Simulation summary

1. (101̄0) LaCuO₂ surface (space group P6₃/mmc), outermost layer CuO₂, subsurface 2 La, from the bulk band edges: hybrid DFT (HSE06) ionization potential 5.68 eV
2. (100) ThRh₄B₄ surface (space group P4₂/nmc), outermost layer a half-occupied layer of Rh, subsurface B: DFT (r2SCAN) outer atoms move out from slab middle (Rh) -0.14 Å
3. alpha-quartz GeO₂, H-Si pair (Hᵢ–Si_Ge): DFT (r2SCAN) metastable transition level above valence band (+1/0) 4.15 eV
4. (100) ottemannite Sn₂S₃ surface (space group Pnma), outermost layer Sn (out of SnS), subsurface S (out of SnS), S, Sn (out of SnS), S (out of SnS) and SnS: r²SCAN+rVV10 tensile surface stress averaged over directions 0.5 N/m
5. alpha-quartz SiO₂ (space group P3₂21), Zr-As pair (ZrSi–AsSi): hybrid DFT (HSE06) binding energy (positive if they attract) (Fermi level at the valence band's top) 0.25 eV, binding energy (positive if they attract) (Fermi level at mid-gap) 0.25 eV, binding energy (positive if they attract) (between neutral defects) 0.36 eV
6. MnFeAl4 (space group P4/mmm), (101) surface, ending in 2 Al over MnFe: DFT (r2SCAN) surface energy 1.89 J/m²
7. Bi3InO6 (space group R-3), Sn on In's site, site 3a at 0 0 0, in the growth that favours it most: r²SCAN with HSE06 band edges (remark: further charges may be stable) formation energy with Fermi level in mid gap -0.16 eV
8. YZn3N3 (space group P63/mmc), Al on Zn's site, site 2c at 1/3 2/3 0.25, in equilibrium with the phases into which the crystal would decompose: r²SCAN with HSE06 band edges formation energy with Fermi level at valence band top (charge +1) -0.53 eV, formation energy with Fermi level at valence band top (charge 0) 1.30 eV
9. cerussite (PbCO₃) (space group Pnma), substitutional Tl on the Pb site (TlPb), under the most favorable growth conditions for the defect: r²SCAN with HSE06 band edges (remark: further charges may be stable) formation energy with Fermi level in mid gap -0.15 eV
10. (010) double perovskite Sr₂InOsO₆ surface, outermost layer O, subsurface O, from the bulk band edges: hybrid DFT (HSE06) electron affinity 3.34 eV
11. TiFeRuSi (space group F4̄3m), substitutional In on the Si site (InSi): hybrid DFT (HSE06) transition level above valence band (0/-1) 0.00 eV, transition level below conduction band (0/-1) 1.37 eV
12. Sr2BN2Cl (space group Pnma), (101) surface, ending in Sr over N, Cl and B: DFT (r2SCAN) surface energy 0.65 J/m²